Calculated properties

According to rVV10, triclinic C4H4Cl2 (P-1, #2) (P = 1.5 GPa) has a theoretical smallest direct gap of 2.292 eV. According to hybrid DFT (HSE06), tetragonal NbO4Rb3 (I-42m, #121) (+3% equibiaxial strain in (100)) has a theoretical smallest direct gap of 4.640 eV, an energy relative to the unstrained cell of 4.693 meV/atom and a mean in-plane stress, positive in tension of 1.061 GPa. At the HSE06@PBE level, monoclinic AlAs2Ga3P2 (Cm, #8) (P = 1 GPa) shows a theoretical smallest direct gap of 2.149 eV. At the B3LYP+SOC level, C4H9NO2Se (P-1) (at 6 GPa) shows a theoretical smallest direct gap of 5.061 eV. At the B1WC level, triclinic Ag3CuS8Si2Zn2 (P1, #1) (uniaxial [010] strain of +1%) shows a theoretical smallest direct gap of 2.411 eV. At the DFT-PBEsol level, rhombohedral KNbO3 (R3m) (-4.5% biaxial strain in the (11-20) plane, other dimensions held) shows a theoretical smallest direct gap of 2.655 eV. According to hybrid DFT (HSE06), tetragonal Ca3HfO7Ti (I4mm, #107) has a theoretical smallest direct gap of 3.664 eV and a hole mass (harmonic mean over directions) of 1.315 m_e. According to GW (G0W0@PBEsol), B2PAs (R3m) (+2.4% biaxial strain in the (10-10) plane) has a theoretical smallest direct gap of 3.336 eV. According to hybrid DFT (HSE06), triclinic FInO3Se (P-1, #2) has a theoretical smallest direct gap of 4.896 eV and a median energy of the optical transitions of 10.22 eV. According to DD-PBE0, tetragonal BaHLuTe2 (P4/mmm, #123) (in the unit cell of BaLuTe2F) has a theoretical smallest direct gap of 1.594 eV. At the DFT (r2SCAN) level, SrCd2As2 (P-3m1) shows a theoretical smallest direct gap of 0.662 eV. At the GW (G0W0@r2SCAN) level, tetragonal Br4Rb2S (I4/mmm, #139) shows a theoretical smallest direct gap of 4.410 eV. At the LDA+SOC level, Bi2CF2 (P-3m1) (remark: doubtful: the gap is so narrow that the bands may be crossed or inverted) shows a theoretical smallest direct gap of 0.142 eV. According to hybrid DFT (HSE06), monoclinic Ag2HgSe3SiTe (Cm, #8) has a theoretical smallest direct gap of 0.898 eV. According to TASK, rhombohedral ISbSr2 (R-3m, #166) has a theoretical smallest direct gap of 2.617 eV. According to GW (G0W0@HSE06), monoclinic Ag2CO3 (+2% [001] uniaxial strain, lateral dimensions fixed) has a theoretical smallest direct gap of 3.633 eV. According to MN15, CaBi2O6 (P-31m) (+0.5% biaxial strain in the (10-10) plane) has a theoretical smallest direct gap of 4.699 eV. At the DFT (r2SCAN) level, Fr3HCl2 (P-3m1) shows a theoretical smallest direct gap of 3.422 eV. According to OFR2, rhombohedral RbSe2Yb (R-3m, #166) (+1% biaxial strain parallel to (0001), zero out-of-plane strain) (remark: 4f levels left out) has a theoretical smallest direct gap of 2.934 eV. At the hybrid DFT (HSE06) level, orthorhombic CN4Si2 (Aea2, #41) (-3% equibiaxial strain in (010)) shows a theoretical smallest direct gap of 5.790 eV, an energy relative to the unstrained cell of 14.23 meV/atom and a mean in-plane stress, positive in tension of -5.840 GPa. According to hybrid DFT (HSE06), cubic H6Li2Pt (Fm-3m, #225) (uniaxial [110] strain of -2%) has a theoretical smallest direct gap of 5.488 eV, an energy relative to the unstrained cell of 0.827 meV/atom and a uniaxial stress, positive in tension of -1.401 GPa. At the hybrid DFT (HSE06) level, tetragonal AlGaIn2Se4 (I-4, #82) shows a theoretical smallest direct gap of 2.322 eV. At the SG4 level, chalcopyrite AgGaS2 (I-42d, #122) (+0.8% equibiaxial strain in (100)) shows a theoretical smallest direct gap of 1.002 eV. Measurements on unstrained AgGaS2 (chalcopyrite, I-42d) find a band gap of 2.6 eV (direct, approximate). At the MN15 level, monoclinic Cd5S2Te4Zn (Cm, #8) (+3% equibiaxial strain in (001)) shows a theoretical smallest direct gap of 2.059 eV.